Simulation summary

- wurtzite Al0.83Sc0.17N with Y on 4.17% of the cation sites, stress-free, one quasi-random Al38Sc8Y2N48 cell: r2SCAN+rVV10 volume/cation 22.43 Å3, c/a 1.569, mean wurtzite internal parameter u 0.3876
- polar orthorhombic ZrO2 (space group 29) with cation-site Ba at 3.12% and compensating O vacancies on 1.56% of the O sublattice, (001) film, +1% biaxial strain, Zr31BaO63 SQS cell, homogeneous polarization switching with polar and spacer layers interchanged: r2SCAN+rVV10 transition-state cell volume normalised by the number of cation sites 35.08 Å3, computed energy band gap (at the transition state) 4.0 eV
- polar orthorhombic (Pca21) ZrO2 with Ge on 6.25% of the cation sites, (001) film at +1% biaxial strain, one quasi-random Zr30Ge2O64 cell: r2SCAN+rVV10 volume/cation 34.32 Å3, mean polar shift of the anions from ideal fluorite positions 0.218 Å, in-plane film stress, averaged over the two in-plane directions (tensile > 0) 3.7 GPa
- wurtzite-type GaN doped with zinc on 8.33% of the cation sites and oxygen on 8.33% of the anion sites, unstressed, one Ga44Zn4N44O4 SQS, +P to −P along the lowest unconstrained path located, 48 f.u. switched: r2SCAN+rVV10 transition-state cell volume normalised by the number of cation sites 23.26 Å3, c/a ratio at the saddle point 1.644, computed energy band gap (at the transition state) 1.9 eV
- wurtzite Al0.75Sc0.25N with 8.33% La on the cation sublattice, 0 GPa, Al32Sc12La4N48 quasirandom supercell, single configuration: r2SCAN+rVV10 volume/cation 23.90 Å3, c/a 1.547, mean wurtzite internal parameter u 0.3932
- polar orthorhombic (Pca21) ZrO2 with Sc on 6.25% of the cation sites and Ta on 6.25% of the cation sites, 0 GPa, Zr28Sc2Ta2O64 quasirandom supercell, single configuration: r2SCAN+rVV10 volume/cation 33.61 Å3, mean polar shift of the anions from ideal fluorite positions 0.286 Å
- 6.25 cat.% Ce-doped tetragonal HfO2 (P42/nmc), dopants filling adjacent cation planes in turn normal to the polar-phase b axis, relaxed lattice, Hf30Ce2O64 simulation cell: r2SCAN+rVV10 volume/cation 33.40 Å3
- GaN (wurtzite), Zn content 8.33% and Si content 8.33% of cation sites, (0001) growth plane, 0% biaxial strain, disorder represented by a single quasi-random Ga40Zn4Si4N48 supercell: r2SCAN+rVV10 volume/cation 22.33 Å3, c/a 1.631, mean wurtzite internal parameter u 0.3766, in-plane film stress, averaged over the two in-plane directions (tensile > 0) 0.0 GPa
- polar orthorhombic (space group No. 29) Hf0.5Zr0.5O2 co-substituted with Gd (6.25% of cation sites) and Ce (3.12% of cation sites) plus compensating O-site vacancies (1.56% of O sites), stress-free, one SQS (Zr15Hf14Gd2CeO63), homogeneous switching, polar layers become spacers and spacers become polar: r2SCAN+rVV10 (remark: 4f levels left out) transition-state cell volume normalised by the number of cation sites 34.18 Å3, computed energy band gap (at the transition state) 2.4 eV
- wurtzite ZnO with 16.7% Mg on the cation sublattice, (0001) growth plane, +2% biaxial strain, disorder represented by a single quasi-random Zn40Mg8O48 supercell: r2SCAN+rVV10 volume/cation 23.81 Å3, c/a 1.535, mean wurtzite internal parameter u 0.3929, in-plane film stress, averaged over the two in-plane directions (tensile > 0) 4.0 GPa
- antipolar orthorhombic (Pbca) Hf0.5Zr0.5O2 with Gd on 6.25% of the cation sites and compensating vacancies on 1.56% of the O sites, clamped to the polar phase's (111) plane at -1% biaxial strain, in its own lowest orientation, one quasi-random Hf15Zr15Gd2O63 cell: r2SCAN+rVV10 volume/cation 33.36 Å3, in-plane film stress, averaged over the two in-plane directions (tensile > 0) -3.7 GPa
- tetragonal-phase Hf0.5Zr0.5O2 with space group P42/nmc, 0% biaxial strain relative to the polar phase's (111) plane, lowest-energy orientation for this phase, one Hf16Zr16O64 SQS cell: r2SCAN+rVV10 volume/cation 33.31 Å3, in-plane film stress, averaged over the two in-plane directions (tensile > 0) 0.1 GPa
- polar orthorhombic HfO2 (space group 29) with cation-site Mg at 3.12% and compensating O vacancies on 1.56% of the O sublattice, -1% biaxial strain relative to the polar phase's (001) plane, lowest-energy orientation for this phase, one Hf31MgO63 SQS cell: r2SCAN+rVV10 volume/cation 32.65 Å3, in-plane film stress, averaged over the two in-plane directions (tensile > 0) -4.9 GPa
- Pca2₁ ZrO2 with 3.12% Sn on the cation sites, unstressed, one Zr31SnO64 SQS, +P to −P along the lowest unconstrained path located, 32 f.u. switched: r2SCAN+rVV10 transition-state cell volume normalised by the number of cation sites 34.03 Å3, computed energy band gap (at the transition state) 4.6 eV
- P42/nmc-phase HfO2 with 1.56% O-site vacancies left uncompensated, pseudomorphic to the polar phase's (001) plane biaxially strained by 0%, adopting its own minimum-energy orientation, Hf32O63 cell: r2SCAN+rVV10 volume/cation 33.07 Å3, in-plane film stress, averaged over the two in-plane directions (tensile > 0) 0.7 GPa
- monoclinic P21/c ZrO2 with 3.12% cation-site Sr doping and 1.56% of O sites vacant for charge compensation, +2% biaxial strain relative to the polar phase's (001) plane, lowest-energy orientation for this phase, one Zr31SrO63 SQS cell: r2SCAN+rVV10 volume/cation 35.48 Å3, in-plane film stress, averaged over the two in-plane directions (tensile > 0) -0.2 GPa